DFT results

formula & symmetry & case & theory & result \\
\hline
sinoite (disilicon dinitride oxide) & - & defect pair of a nitrogen-on-oxygen antisite and the hydrogen interstitial (N$_\text{O}$–H$_\text{i}$) & HSE06 hybrid DFT & charge-state transition level (0/+) referenced to the VBM 0.03 eV; charge-state transition level (0/+) under the CBM 6.58 eV; charge-state transition level (2-/0) referenced to the VBM 5.52 eV; charge-state transition level (2-/0) under the CBM 1.08 eV \\
Ga$_{3}$InN$_{4}$ & P$\bar{4}$3m, no. 215 & magnesium replacing gallium (Mg$_\text{Ga}$) & r2SCAN with HSE06 band edges & charge-state transition level (-/0) referenced to the VBM 0.14 eV; charge-state transition level (-/0) under the CBM 2.00 eV \\